Simulation summary

- trigonal SiO₂ in P3₁21, trigonal, trigonal α-quartz lattice, (011̄1)[1̄21̄3̄] shear loading, other strains unconstrained: RPBE (remark: the indices depend on the axes' setting, which may be turned 180° about c from the usual one; past the peak, where the crystal may have given way) shear component of the Cauchy stress at an imposed shear strain of 34.1% 12.7 GPa
- gaseous Ag(PF3), name: (trifluorophosphine)silver: binary-encounter-Bethe (BEB) theory on Hartree-Fock orbitals with an ωB97M-V threshold (remark: not checked against measurements; Hartree-Fock's electronic state may differ from DFT's) total electron-impact ionization cross section at 50 eV 8.78 Å², total electron-impact ionization cross section at 70 eV 9.75 Å², total electron-impact ionization cross section at 100 eV 10.0 Å², total electron-impact ionization cross section at 200 eV 8.85 Å², total electron-impact ionization cross section at 500 eV 5.73 Å², total electron-impact ionization cross section at 1000 eV 3.63 Å²
- O vacancy near an interface of the Hf₀.₅Zr₀.₅O₂/SiO₂/Si(001) stack, 2.6 Å into the amorphous SiO2 from interface 3, the second interface of SiO2 with Hf0.5Zr0.5O2, at a site bonded to 1 Hf + 1 Si, Fermi level at the VBM of Si, against O2 molecules: r²SCAN (remark: one site in one model; not checked against measurements) E_f (q = +2) 6.26 eV, E_f (q = +1) 6.25 eV, E_f (q = 0) 6.41 eV
- monoclinic InGaZnO₄ in P2/m, monoclinic, Hᵢ–V_Ga pair, Ga and Zn ordered in rows, charge -1, spin 1/2, about C1 symmetry, nucleus: Ga with 5 O at 1.86 to 2.18 Å, 1.89 Å from the atom with the most spin: DD-PBE0 on HSE06 geometries (remark: this charge is never the stable one) C_Q(⁶⁹Ga) -11.7 MHz, spin density integrated over the atom's Voronoi cell -0.010 electrons
- AlCl3 adsorbed on bare TiN(111), ending in Ti, coverage 1.08 per nm², intact: rev-vdW-DF2 (remark: at best metastable, as a reacted form is lower in r2SCAN+rVV10) min. d(Al–Ti), adsorbate Al to surface Ti 2.72 Å
- clean W(110) surface, (cyclopentadienyl)tris(dimethylamido)hafnium adsorbed on a full inhibitor layer of acetylacetone (enol) (bound by Hacac → C5H7O2* + ½ H2; 2.7 per nm²), less one molecule per cell,, 1.48 nm² surface unit cell, gas-phase pressure of 10 Pa: transition-state theory on optB88-vdW//r²SCAN+rVV10 (remark: not checked against measurements; with estimated vibrations) base-10 logarithm of the equilibrium fractional coverage of the intact adsorbate at 250 °C, without reactions -1.2
- Ti-alloyed polar Pca2₁ HfO₂ with Ti on 6.25% of cation sites, (001) film biaxially strained by -1%, one Hf₃₀Ti₂O₆₄ SQS, P reversal in 32 f.u., lowest path found, path unconstrained: PBEsol (remark: not checked against measurements) activation barrier for ferroelectric switching 30.1 meV per formula unit
- loss of one Cl atom from adsorbed MoCl₄ to the Mo(110) surface, leaving MoCl₃* and Cl*, at a hydrogen precoverage of 10.7 atoms per nm², in-plane cell area 1.12 nm²: optB88-vdW//rev-vdW-DF2 (remark: the same calculation in rev-vdW-DF2 missed its lab check on clean surfaces' barriers; it may split as it lands) activation energy (E_a) relative to the adsorbed reactant state 0.27 eV
- gaseous Fe(mmp)2, mmp: 1-methoxy-2-methyl-2-propoxo: ωB97M(2)//PBE0-D3(BJ) E(S=1) − E(S=2) 10.3 kJ/mol
- clean Ru(0001) surface, reaction Al(iBu)3 → AlC4H9* + C4H9* + C4H9* (in which further bonds part too; Al(iBu)3 = triisobutylaluminium), 1.57 nm² surface unit cell, gas-phase pressure of 10 Pa: transition-state theory on optB88-vdW//r²SCAN+rVV10 (remark: r2SCAN+rVV10 missed its lab check on sticking probabilities; an upper limit; no saddle was found; other bonds change too) log10(net TOF / s⁻¹) at 150 °C, without competing reactions 4.3, log10(net TOF / s⁻¹) at 250 °C, without competing reactions 4.2, log10(net TOF / s⁻¹) at 350 °C, without competing reactions 4.2, log10(net TOF / s⁻¹) at 450 °C, without competing reactions 4.1
- cubic Al in Fm3̄m, cubic, Fᵢ diffusion, HF/H₂ atmosphere at 1 bar per gas, treated as a dilute solid solution with no compound precipitation: RPBE + harmonic transition-state theory on rescaled r²SCAN geometries and vibrations (remark: not checked against measurements) base-10 logarithm of the permeability in atoms per meter per second at 100 °C -0.4, base-10 logarithm of the permeability in atoms per meter per second at 400 °C 7.9, base-10 logarithm of the permeability in atoms per meter per second at 800 °C 11.8
- the gas-phase dissociation nBuNH2 → NH2CH2CH2 + C2H5, parent molecule: butylamine: ωB97M-V//ωB97X-D3(BJ) (remark: not checked against measurements) D_0 3.72 eV